{"compound": "wurtzite GaN", "space_group": "P63mc", "system": "Ir on Ga's site, charge 0, spin 1, about Cs symmetry, nucleus: Ir with 4 N at 2.02 to 2.13 Å, part of the defect and with the most spin", "method": "HSE06", "net unpaired spin inside the atomic Voronoi polyhedron [electrons]": 1.246, "net s-electron spin within the atom's projector augmented-wave sphere [electrons]": 0.062, "site-projected net spin of p character (PAW sphere) [electrons]": 0.032, "d-projected spin magnetization within the atom's PAW sphere [electrons]": 1.050, "atomic f spin population ρf (PAW sphere) [electrons]": 0.001}
{"compound": "zinc-blende SiGe", "space_group": "F-43m", "system": "Y on Si's site, an ordered alloy, charge 0, spin 1/2, about Cs symmetry, nucleus: Si with 4 Ge at 2.37 to 2.42 Å, 2.37 Å from the atom with the most spin, mean of 2 alike", "method": "DD-PBE0 on HSE06 geometries", "remark": "sensitive to the k-mesh", "net unpaired spin inside the atomic Voronoi polyhedron [electrons]": 0.019}
{"compound": "cubic O3Y2", "space_group": "No. 206", "system": "complex of nitrogen substituting for oxygen and an oxygen-site vacancy (N_{O}–V_{O}), charge 0, spin 1/2, about C1 symmetry, nucleus: Y with 4 O at 2.20 to 2.34 Å and 1 N at 2.25 Å, 4.25 Å from the atom with the most spin", "method": "r²SCAN on HSE06 geometries", "net unpaired spin inside the atomic Voronoi polyhedron [electrons]": 0.164}
{"compound": "zinc-blende InP", "system": "gold substituting for indium (Au_{In}), charge +1, spin 3/2, about Td symmetry, nucleus: P with 1 Au at 2.45 Å and 3 In at 2.58 Å, 2.45 Å from the atom with the most spin, mean of 4 alike", "method": "PBEsol on HSE06 geometries", "remark": "the ground state is unsure; a mean over unlike nuclei or directions; not a gapped ground state in this method", "net unpaired spin inside the atomic Voronoi polyhedron [electrons]": 0.267}
{"compound": "hexagonal La2O3", "system": "complex of zirconium substituting for lanthanum and an oxygen-site vacancy (Zr_{La}–V_{O}), charge +2, spin 1/2, on the O site with 4 La at a mean 2.39 Å, about C3v symmetry, nucleus: La with 7 O at 2.37 to 2.72 Å, 3.92 Å from the atom with the most spin, mean of 3 alike", "method": "r²SCAN on HSE06 geometries", "net unpaired spin inside the atomic Voronoi polyhedron [electrons]": 0.002}
{"compound": "monoclinic HfO2", "system": "complex of calcium substituting for hafnium and zirconium substituting for hafnium (Ca_{Hf}–Zr_{Hf}), charge -1, spin 1/2, about C1 symmetry, nucleus: Hf with 7 O at 2.04 to 2.24 Å, 3.2 Å from the atom with the most spin", "method": "r²SCAN on HSE06 geometries", "remark": "this charge is never the stable one", "net unpaired spin inside the atomic Voronoi polyhedron [electrons]": -0.003}
{"compound": "HfO4Zr", "space_group": "No. 7", "system": "complex of silicon substituting for hafnium and an oxygen-site vacancy (Si_{Hf}–V_{O}), polar orthorhombic phase, Hf and Zr in alternate (001) planes, charge +1, spin 1/2, on the O site with 2 Hf and 2 Zr at a mean 2.19 Å, about C1 symmetry, nucleus: Hf with 6 O at 2.02 to 2.28 Å, with the most spin", "method": "PBEsol on HSE06 geometries", "remark": "this charge is never the stable one", "net unpaired spin inside the atomic Voronoi polyhedron [electrons]": 0.260}
{"compound": "hexagonal BN", "system": "complex of beryllium substituting for boron and carbon substituting for nitrogen (Be_{B}–C_{N}), at the measured lattice, charge 0, spin 1, about C2v symmetry, nucleus: C with 2 B at 1.50 Å and 1 Be at 1.76 Å, part of the defect and with the most spin", "method": "r²SCAN on HSE06 geometries", "remark": "the ground state is unsure", "net unpaired spin inside the atomic Voronoi polyhedron [electrons]": 1.229}
{"compound": "4H-CSi", "system": "sulfur substituting for carbon (S_{C}), 4H polytype, charge +1, spin 1/2, on the hexagonal site of C, about Cs symmetry, nucleus: Si with 4 C at 1.87 to 1.89 Å, 3.12 Å from the atom with the most spin, mean of 2 alike", "method": "DD-PBE0 on HSE06 geometries", "net unpaired spin inside the atomic Voronoi polyhedron [electrons]": 0.015}
{"compound": "wurtzite AlN", "system": "complex of zirconium substituting for aluminum and an aluminum-site vacancy (Zr_{Al}–V_{Al}), charge -1, spin 1/2, about C1 symmetry, nucleus: Zr with 5 N at 1.93 to 2.52 Å, part of the defect, 4.27 Å from the atom with the most spin", "method": "PBEsol on HSE06 geometries", "net unpaired spin inside the atomic Voronoi polyhedron [electrons]": 0.000}
{"compound": "c-Si", "system": "complex of a substitutional gold impurity and a substitutional antimony impurity (Au_{Si}–Sb_{Si}), charge -1, spin 1/2, about Cs symmetry, nucleus: Si with 4 Si at 2.32 to 2.36 Å, 3.84 Å from the atom with the most spin, mean of 2 alike", "method": "r²SCAN on HSE06 geometries", "net unpaired spin inside the atomic Voronoi polyhedron [electrons]": 0.019}
{"compound": "beta-Ga2O3", "system": "complex of aluminum substituting for gallium and titanium substituting for gallium (Al_{Ga}–Ti_{Ga}), charge 0, spin 1/2, on the Ga site with 6 O at a mean 2.00 Å and the Ga site with 6 O at a mean 2.00 Å, about C1 symmetry, nucleus: Ga with 4 O at 1.83 to 1.87 Å, 3.29 Å from the atom with the most spin", "method": "r²SCAN on HSE06 geometries", "net unpaired spin inside the atomic Voronoi polyhedron [electrons]": 0.004}
{"compound": "bixbyite In2O3", "system": "complex of magnesium substituting for indium and molybdenum substituting for indium (Mg_{In}–Mo_{In}), charge +1, spin 1/2, on the In site with 6 O at a mean 2.18 Å and the In site with 6 O at a mean 2.19 Å, about C1 symmetry, nucleus: Mo with 6 O at 1.81 to 2.20 Å, part of the defect and with the most spin", "method": "r²SCAN on HSE06 geometries", "net unpaired spin inside the atomic Voronoi polyhedron [electrons]": 0.801}
{"compound": "alpha-quartz O2Si", "system": "complex of hafnium substituting for silicon and hafnium substituting for silicon (Hf_{Si}–Hf_{Si}), charge +1, spin 1/2, about C1 symmetry, nucleus: Si with 4 O at 1.60 to 1.61 Å, 3.29 Å from the atom with the most spin", "method": "PBEsol on HSE06 geometries", "net unpaired spin inside the atomic Voronoi polyhedron [electrons]": 0.000}
{"compound": "β-N4Si3", "system": "complex of hafnium substituting for silicon and a nitrogen-site vacancy (Hf_{Si}–V_{N}), charge -2, spin 1/2, on the N site with 3 Si at a mean 1.74 Å, about Cs symmetry, nucleus: Si with 4 N at 1.71 to 1.75 Å, 5.2 Å from the atom with the most spin, mean of 2 alike", "method": "PBEsol on HSE06 geometries", "net unpaired spin inside the atomic Voronoi polyhedron [electrons]": 0.003}
{"compound": "cubic diamond (C)", "system": "substitutional silver impurity (Ag_{C}), charge +2, spin 1/2, about C3v symmetry, nucleus: C with 4 C at 1.49 to 1.56 Å and 1 Ag at 2.53 Å, 1.49 Å from the atom with the most spin, mean of 3 alike", "method": "r²SCAN on HSE06 geometries", "net unpaired spin inside the atomic Voronoi polyhedron [electrons]": 0.000}
{"compound": "rutile SnO2", "space_group": "P42/mnm", "system": "Al on Sn's site next to Ta on Sn's site, charge +1, spin 1/2, about Cs symmetry, nucleus: Sn with 6 O at 2.01 to 2.21 Å, 2.21 Å from the atom with the most spin", "method": "HSE06", "net unpaired spin inside the atomic Voronoi polyhedron [electrons]": -0.006, "net s-electron spin within the atom's projector augmented-wave sphere [electrons]": -0.003, "site-projected net spin of p character (PAW sphere) [electrons]": -0.006, "d-projected spin magnetization within the atom's PAW sphere [electrons]": -0.003, "atomic f spin population ρf (PAW sphere) [electrons]": 0.001}
{"compound": "monoclinic O2Zr", "space_group": "No. 14", "system": "gallium substituting for zirconium (Ga_{Zr}), charge +1, spin 1, about C1 symmetry, nucleus: Zr with 7 O at 2.06 to 2.27 Å, 3.72 Å from the atom with the most spin", "method": "r²SCAN on HSE06 geometries", "remark": "a lower, rearranged state exists", "net unpaired spin inside the atomic Voronoi polyhedron [electrons]": -0.020}
{"compound": "quartz-type GeO2", "system": "complex of phosphorus substituting for germanium and yttrium substituting for germanium (P_{Ge}–Y_{Ge}), charge +1, spin 1/2, about C1 symmetry, nucleus: Y with 6 O at 2.04 to 3.00 Å, part of the defect, 2.48 Å from the atom with the most spin", "method": "HSE06", "remark": "a lower, rearranged state exists", "net unpaired spin inside the atomic Voronoi polyhedron [electrons]": -0.007, "net s-electron spin within the atom's projector augmented-wave sphere [electrons]": -0.001, "site-projected net spin of p character (PAW sphere) [electrons]": -0.003, "d-projected spin magnetization within the atom's PAW sphere [electrons]": -0.008}
{"compound": "θ-Al2O3", "space_group": "C2/m", "system": "F on O's site next to N on O's site, charge -1, spin 1/2, on the O site with 3 Al at a mean 1.83 Å and the O site with 4 Al at a mean 1.93 Å, about C1 symmetry, nucleus: F with 2 Al at 1.82 to 1.89 Å, part of the defect, 1.82 Å from the atom with the most spin", "method": "PBEsol on HSE06 geometries", "remark": "this charge is never the stable one", "net unpaired spin inside the atomic Voronoi polyhedron [electrons]": 0.070}
{"compound": "antiferrodistortive O3SrTi", "system": "palladium substituting for titanium (Pd_{Ti}), charge -1, spin 1/2, about C1 symmetry, nucleus: Sr with 12 O at 2.56 to 2.90 Å, 3.39 Å from the atom with the most spin", "method": "HSE06", "remark": "some of the distortion may be the host's own", "net unpaired spin inside the atomic Voronoi polyhedron [electrons]": -0.001, "d-projected spin magnetization within the atom's PAW sphere [electrons]": -0.001}
{"compound": "hafnon (HfO4Si)", "system": "complex of aluminum substituting for silicon and yttrium substituting for hafnium (Al_{Si}–Y_{Hf}), charge -1, spin 1/2, about Cs symmetry, nucleus: Hf with 8 O at 2.11 to 2.27 Å, 4.27 Å from the atom with the most spin", "method": "HSE06", "net unpaired spin inside the atomic Voronoi polyhedron [electrons]": 0.000}
{"compound": "zinc-blende GaP", "space_group": "F-43m", "system": "N on P's site next to interstitial H, charge 0, spin 1/2, about C3v symmetry, nucleus: P with 4 Ga at 2.35 to 2.36 Å, 5.81 Å from the atom with the most spin, mean of 3 alike", "method": "r²SCAN on HSE06 geometries", "net unpaired spin inside the atomic Voronoi polyhedron [electrons]": 0.020}
{"compound": "Ge-I", "system": "complex of a substitutional sulfur impurity and a substitutional silicon impurity (S_{Ge}–Si_{Ge}), at the measured lattice, charge +1, spin 1/2, about Cs symmetry, nucleus: Ge with 4 Ge at 2.44 to 2.45 Å, 3.92 Å from the atom with the most spin, mean of 2 alike", "method": "HSE06", "net unpaired spin inside the atomic Voronoi polyhedron [electrons]": 0.031, "net s-electron spin within the atom's projector augmented-wave sphere [electrons]": 0.005, "site-projected net spin of p character (PAW sphere) [electrons]": 0.011, "d-projected spin magnetization within the atom's PAW sphere [electrons]": 0.002}